{"formula": "tetragonal CdIn2F4", "sg": "I4/mmm, No. 139", "xc": "r²SCAN+rVV10", "computed band gap of the monolayer [eV]": 2.04, "computed minimum direct band gap of the monolayer [eV]": 3.15}